TaIrCu4 (#216), Ag at the Cu position, 1 in 16 | DFT-r2SCAN | substitution energy: 1.41 eV